DFT results

Crystal	Symmetry	Functional	Remark	Result
Mn2FeO4	C2/c	r2SCAN+U	-	elastic constant C11 219 GPa; elastic constant C12 154 GPa; elastic constant C13 132 GPa; elastic constant C22 218 GPa; elastic constant C23 131 GPa; elastic constant C33 205 GPa
Ni₅SnS	P4/mmm	r2SCAN	-	elastic constant C66 81.2 GPa
CaMn₅O₇	P2₁/m	r2SCAN+U	-	elastic constant C44 60.1 GPa; elastic constant C55 46.9 GPa; elastic constant C66 47.6 GPa; elastic constant C15 -19.9 GPa; elastic constant C25 -10.1 GPa; elastic constant C35 -17.9 GPa
CaRh₆P₄	P6̄m2	r2SCAN	-	elastic constant C44 24.9 GPa
Ta₃O₈	Pmma	r2SCAN	-	elastic constant C12 58.6 GPa; elastic constant C22 599 GPa; elastic constant C23 60.7 GPa
DyVO₃	P2₁/c	r2SCAN+U	-	elastic constant C44 98.7 GPa; elastic constant C55 116 GPa; elastic constant C66 84.2 GPa; elastic constant C15 13.2 GPa; elastic constant C25 -6.6 GPa; elastic constant C35 1.8 GPa
La₃FeSn	P4mm	r2SCAN	-	elastic constant C12 34.1 GPa; elastic constant C44 21.4 GPa
Sr3RuO6	P21/c	r2SCAN	-	elastic constant C66 53.6 GPa; elastic constant C35 -17.2 GPa
MgMnAlS4	Imma	r2SCAN	elastically unstable	elastic constant C66 -14.8 GPa
Co₃PdN	Pm3̄m	r2SCAN	-	elastic constant C44 56.6 GPa
BiMgAuTe₃	P2₁/m	r2SCAN+rVV10	-	elastic constant C46 4.9 GPa
BaPt₂SnBi	P2₁/m	r2SCAN+rVV10	-	elastic constant C22 135 GPa
Ca₃Ni₄Sn₄	I4̄3m	r2SCAN	-	elastic constant C44 39.6 GPa
Mn(CO₃)(O₂)	P1	r2SCAN+U+rVV10	-	elastic constant C44 8.1 GPa; elastic constant C55 9.4 GPa; elastic constant C66 28.6 GPa; elastic constant C14 -2.6 GPa; elastic constant C15 1.1 GPa; elastic constant C16 -5.7 GPa
Mn(SO₄)₂	P1̄	r2SCAN+U+rVV10	-	elastic constant C11 139 GPa; elastic constant C12 31.5 GPa; elastic constant C13 13.3 GPa; elastic constant C22 170 GPa; elastic constant C23 18.0 GPa; elastic constant C33 33.9 GPa
Y₆AlSi₂	Immm	r2SCAN	-	elastic constant C22 106 GPa